Ti at the Σ3 (112)[1-10] symmetric tilt grain boundary (coherent twin) in bcc W, substituting for W, 2.71 solute atoms per nm² by PBEsol with spin–orbit coupling + Landauer transport (remark: the same calculation in r2SCAN missed its lab check on pure metals' clean boundaries; the solute hardly binds there; the solute's site lies off the boundary plane; may not be converged) => specific resistance added to the clean boundary's 0.15 fΩ m², specific resistance 1.33 fΩ m², mean electron reflection probability 51.1 %, Landauer conductance per area 0.3827 ×10¹⁵ S/m²
Sn substituting for Ti at the (113) twin boundary in C54 TiSi2, 1.4 solute atoms per nm², with a the shortest axis and c the longest by PBEsol + Landauer transport (remark: the same calculation in r2SCAN missed its lab check on pure metals' clean boundaries; may not be converged) => specific resistance added to the clean boundary's 0.42 fΩ m², specific resistance 2.08 fΩ m², mean electron reflection probability 55.5 %, Landauer conductance per area 0.2670 ×10¹⁵ S/m²